Calculated properties

Calculations on one Ga atom on a perfect GaS monolayer without a substrate with HSE06+rVV10 on r2SCAN+rVV10 geometries (remark: not checked against measurements) yield a penetration barrier through the sheet from the landing site of 1.77 eV.
With RPBE on r2SCAN+rVV10 geometries, we obtain for Au on free-standing 1L h-BN with an H-passivated single-ring hexavacancy, one H on each of its 6 edge atoms (remark: not checked against measurements) a penetration barrier through the sheet from the landing site of 0.75 eV.
With rev-vdW-DF2 on r2SCAN+rVV10 geometries, we obtain for Mg (single atom) / free-standing pristine hexagonal SiO2 bilayer (remark: not checked against measurements) a penetration barrier through the sheet from the landing site of 1.32 eV.
Calculations on a single Cr atom adsorbed on a free-standing 1H-MoS2 monolayer containing one substitutional Nb at one Mo site with RPBE on r2SCAN+rVV10 geometries (remark: not checked against measurements; assumes that the spin changes freely) yield a penetration barrier through the sheet from the landing site of 3.82 eV.
With RPBE on r2SCAN+rVV10 geometries, we obtain for one Pd atom adsorbed on 2% biaxially tensile-strained free-standing pristine graphene (remark: not checked against measurements) a penetration barrier through the sheet from the landing site of 10.14 eV.
With r2SCAN+rVV10, we obtain for single Mo atom on free-standing graphene with a C monovacancy (remark: not checked against measurements; leaving the opening costs more) a penetration barrier through the sheet from the landing site of 4.39 eV.
Calculations on an isolated Au atom on suspended defect-free single-layer 2H-WSe2, strained 6% biaxially in tension with RPBE on r2SCAN+rVV10 geometries (remark: not checked against measurements) yield a penetration barrier through the sheet from the landing site of 1.97 eV.
Calculations on one K atom on free-standing pristine monolayer 1H-WS2 with r2SCAN+rVV10 (remark: not checked against measurements) yield a penetration barrier through the sheet from the landing site of 11.66 eV.